Task: estimate the VASP (PBEsol, Makov-Payne) result for strained Al₁₈Ga₃₀N₄₈:Sn with ε = +2%.
Answer: (+/−) level depth -0.674 eV and defect correlation energy U 1.43 eV

Q: What does VASP (PBEsol, Makov-Payne) give for strained Al₂₆Ga₂₀B₂N₄₈:Sn with ε = −1%?
A: The (+/−) level depth is -0.289 eV and the photoionisation energy is 0.660 eV.

Task: estimate the DFT code (r2SCAN, Freysoldt) result for strained Al₃₄Ga₁₂In₂N₄₈:C with ε = +2%.
Answer: (+/−) level depth 0.597 eV and defect correlation energy U 0.606 eV

Task: estimate the HSE (32% exact exchange) with Kumagai-Oba charge correction result for strained Al₁₄Ga₃₂In₂N₄₈:C with ε = −2%.
Answer: (+/−) level depth 0.156 eV, defect correlation energy U 0.625 eV and photoionisation energy 1.55 eV

Task: estimate the VASP (PBEsol, Makov-Payne) result for tin in Al₂₈Ga₂₀N₄₈.
Answer: (+/−) level depth -0.159 eV, defect correlation energy U 0.409 eV and photoionisation energy 1.09 eV

Task: estimate the HSE (32% exact exchange) with Kumagai-Oba charge correction result for strained Al₄₆In₂N₄₈:C with ε = +2%.
Answer: (+/−) level depth 1.49 eV and defect correlation energy U 0.759 eV

Task: estimate the VASP (PBEsol, Makov-Payne) result for strained Al₃₈Ga₈In₂N₄₈:Sn with ε = +0.6%.
Answer: (+/−) level depth 0.0164 eV, defect correlation energy U 0.0635 eV and photoionisation energy 1.14 eV

Q: What does VASP (PBEsol, Makov-Payne) give for Ge in Al38Ga10N48?
A: The (+/−) level depth is 0.0155 eV, the defect correlation energy U is 0.0721 eV and the photoionisation energy is 1.58 eV.

Q: What does VASP (PBEsol, Makov-Payne) give for Sn in Al35Ga10In3N48 at −2% strain?
A: The (+/−) level depth is -0.0224 eV, the defect correlation energy U is 0.134 eV and the photoionisation energy is 1.40 eV.

Task: estimate the VASP (PBEsol, Makov-Payne) result for Sn in Al24Ga20B4N48 at −1% strain.
Answer: (+/−) level depth 0.0401 eV and photoionisation energy 0.735 eV

Task: estimate the VASP (PBEsol, Makov-Payne) result for Se in Al37Ga11N48 at −1% strain.
Answer: (+/−) level depth -0.356 eV, defect correlation energy U 0.814 eV and photoionisation energy 0.465 eV

Q: What does VASP (PBEsol, Makov-Payne) give for O in Al48N48 at −1% strain?
A: The (+/−) level depth is 0.172 eV, the defect correlation energy U is -0.227 eV and the photoionisation energy is 1.89 eV.

Task: estimate the DFT code (r2SCAN, Freysoldt) result for Sn in Al36Ga12N48 at +2% strain.
Answer: (+/−) level depth 0.103 eV and defect correlation energy U -0.0527 eV

Task: estimate the DFT code (r2SCAN, Freysoldt) result for carbon in Al₃₄Ga₆In₈N₄₈.
Answer: (+/−) level depth 0.331 eV, defect correlation energy U 0.714 eV and photoionisation energy 0.810 eV